Rb$_3$Cd$_2$MnCl$_9$ (P-3m1) | r2SCAN+U+rVV10 | m$_n$* parallel to the (001) plane: 0.32 mₑ | effective mass of electrons along the crystallographic c axis: 0.34 mₑ
WCo (R-3m) | r2SCAN meta-GGA | formation energy per atom: 0.09 eV per atom
CoSn$_3$Te (P2$_1$) | r2SCAN+rVV10 | number of electrons in occupied 5s states per Te atom: 1.8 | mean energy of the filled tellurium 5s states measured from the Fermi level: -11.65 eV | number of electrons in occupied 5p states per Te atom: 4.2 | mean energy of the filled tellurium 5p states measured from the Fermi level: -3.21 eV
CuGe13Si17P (Pm) | r2SCAN meta-GGA | Cu 3d PDOS at E$_F$ (states/eV/Cu atom): 0.20 | Ge 4s PDOS at E$_F$ (states/eV/Ge atom): 0.010 | Ge 4p PDOS at E$_F$ (states/eV/Ge atom): 0.034 | Si 3p PDOS at E$_F$ (states/eV/Si atom): 0.084 | P 3p PDOS at E$_F$ (states/eV/P atom): 0.15
SrCrPa2O8 (Cmmm) | r2SCAN meta-GGA | magnetization M: 0.00 μ_B/atom
Pb(XeF$_2$)$_3$(AsF$_6$)$_2$ (C2/m) | HSE06 hybrid DFT | calculated smallest valence-to-conduction band separation at the same k-point: 4.40 eV | calculated energy gap including spin-orbit interaction: 4.29 eV | calculated smallest same-k valence-to-conduction gap with SOC: 4.31 eV
Nb$_3$Mo$_3$Si$_2$ (R32) | r2SCAN meta-GGA | bulk elastic modulus: 227 GPa
Pd2SbTe2 (C2/m) | r2SCAN meta-GGA | CIELAB lightness L*: 85 | CIELAB red-green coordinate a*: 0.00 | CIE b*: 2 | C* (CIELAB color): 2
Sr2Rh4InAs3 (P-4m2) | r2SCAN meta-GGA | formation energy per atom: -0.78 eV per atom
La$_2$NiBi$_4$ (P-4m2) | r2SCAN+rVV10 | free-carrier plasma energy without interband screening: 3.79 eV | lowest of the three principal unscreened plasma energies: 1.33 eV | lowest plasmon energy ħω_pl: 13.36 eV | solar absorptance at zero transmittance: 43 % | VLT (10 nm film): 43 % | width of the energy range where the principal components of Re ε differ in sign: 0.18 eV
V$_3$Mo(PO$_4$)$_6$ (P1) | r2SCAN+U | saturation magnetisation μ_0M_s: 0.080 T
YPdIn (Pnma) | r2SCAN meta-GGA | free-carrier plasma energy without interband screening: 3.60 eV | lowest of the three principal unscreened plasma energies: 2.96 eV | lowest plasmon energy ħω_pl: 12.23 eV | Q$_{LSP}$ (−ε′/ε″) at 633 nm: 0.17 | solar absorptance at zero transmittance: 41 % | VLT (10 nm film): 28 %
δ-Ni$_5$Ga$_3$ | r2SCAN meta-GGA | nearest-neighbour Ni–Ga distance: 2.38 angstrom | closest Ni–Ni contact distance: 2.50 angstrom
Li3Ni2Co2O8 (P-1) | HSE06 hybrid DFT | calculated smallest valence-to-conduction band separation at the same k-point: 0.46 eV
Sc$_2$CuSn$_6$ (Cmmm) | r2SCAN meta-GGA | bulk elastic modulus: 70 GPa
KMnIn$_2$Cl$_5$ (Cmc2$_1$) | r2SCAN+U+rVV10 | volume per atom: 27.8 Å³ per atom
C$_8$H$_9$NO$_2$S (P-1) | r2SCAN+rVV10 | conduction-band effective mass: 3.60 mₑ
ZnRu(NH$_3$)$_4$(NO)(OH)Cl$_4$ (Cmc2$_1$) | r2SCAN+rVV10 shifted to the HSE06 gap | refractive index n$_a$ at 589 nm: 1.71 | n$_b$(589 nm): 1.92 | refractive index n$_c$ at 589 nm: 1.87
La$_2$Ru$_2$Zn$_3$ (C2/m) | r2SCAN meta-GGA | lanthanum electric field gradient (V$_{zz}$): 3.49 ×10²¹ V/m² | electric field gradient asymmetry η at the lanthanum nucleus: 0.62 | La quadrupolar coupling magnitude: 17.4 MHz | highest nuclear quadrupole resonance frequency of lanthanum: 3.57 MHz | ruthenium electric field gradient (V$_{zz}$): 14.7 ×10²¹ V/m² | electric field gradient asymmetry η at the ruthenium nucleus: 0.90
CaAlB$_{14}$ (Imma) | r2SCAN meta-GGA | free-carrier plasma energy without interband screening: 2.62 eV | lowest of the three principal unscreened plasma energies: 2.12 eV | lowest plasmon energy ħω_pl: 0.92 eV | width of the transparency window above the plasmon: 0.00 eV | solar absorptance at zero transmittance: 70 % | VLT (10 nm film): 74 %
Er2Ti2O5S2 (I4/mmm) | r2SCAN meta-GGA | E(VB) − E(VB−1): 0.00 eV
UNiAl (P-62m) | r2SCAN meta-GGA | number of electrons in occupied 6d states per U atom: 3.0 | mean energy of the filled uranium 6d states measured from the Fermi level: -2.77 eV | number of electrons in occupied 5f states per U atom: 2.9 | mean energy of the filled uranium 5f states measured from the Fermi level: -0.87 eV | number of electrons in occupied 3d states per Ni atom: 8.7 | mean energy of the filled nickel 3d states measured from the Fermi level: -2.57 eV
Am$_6$Mg$_7$H$_{26}$ (C2/m) | r2SCAN meta-GGA | magnetization M: 1.08 μ_B/atom
Mn$_5$C$_2$ (C2/c) | r2SCAN meta-GGA | CIELAB lightness L*: 77 | CIELAB red-green coordinate a*: 0.00 | CIE b*: 4 | C* (CIELAB color): 4